Calculated properties

crystal, space group, method, remark, result
Cl2HK3, P-3m1, DFT-r2SCAN, without LO-TO splitting, highest phonon wavenumber at q = 0 (without LO–TO splitting) 630 cm-1
Br3Cs3IRb, Amm2, r2SCAN+D3(BJ)-ATM, -, average ε∞ 2.495; directionally averaged long-wavelength refractive index 1.579